First-principles data

Formula  Case  Method  Average DOS within approximately ±0.2 eV of the Fermi level [states/eV per atom]
ordered W₀.₅Mo₀.₅Te₂  2D form  PBE  0.185